Simulation summary

Calculations on H$_{2}$O$_{2}$ on Ir(111) precovered with 0.25 ML O in fcc sites, (2×2) cell (undissociated, 0.98 molecules/nm²) with RPBE (remark: at best metastable, as a reacted form is lower in r2SCAN+rVV10) yield a shortest bond from adsorbate O to surface Ir of 2.35 Å.